Calculated properties

gadolinium niobate (#15), carbon at the oxygen position (3-fold site), 1 in every 16 substituted | GGA-PBEsol | net spin moment of the cell 30 μB | largest spin moment on one atom 6.894 μB
CeCuOTe (#129) | SOGGA | net magnetic moment 0.25 μB/atom